{"formula": "BaCrF8Sr2", "sg": "P-1, #2", "case": "(110)-oriented surface, 10.6 Å film", "xc": "MS1", "electron affinity [eV]": 1.7}
{"formula": "Al2Te3", "sg": "Cc", "case": "(010) surface, 19.0 Å film", "xc": "PBEsol", "electron affinity [eV]": 4.1}
{"formula": "UB2O6 (uranyl metaborate)", "sg": "C2, #5", "case": "free-standing 2D crystal, 3 layers", "xc": "r2SCAN+D3(BJ)", "electron affinity [eV]": 5.6}
{"formula": "ordered Hg0.5Zn0.5Se", "sg": "Pna21, #33", "case": "(100)-oriented surface, 10.7 Å film", "xc": "r²SCAN", "electron affinity [eV]": 4.5}
{"formula": "V2MoO6", "sg": "P42/mnm", "case": "(101) surface, 8.1 Å film", "xc": "HISS", "electron affinity [eV]": 5.1}
{"formula": "CuCd2InSe4", "sg": "Cm", "case": "(010) surface, 8.4 Å film", "xc": "r²SCAN", "electron affinity [eV]": 4.2}
{"formula": "InAlSe2", "sg": "P-1", "case": "(110) surface, 14.1 Å film", "xc": "LDA", "electron affinity [eV]": 4.3}
{"formula": "Li2UBr6", "sg": "P-31c", "case": "sheet, 1 layer", "xc": "HSE06+D3(BJ)", "remark": "not the ground state", "electron affinity [eV]": 4.6}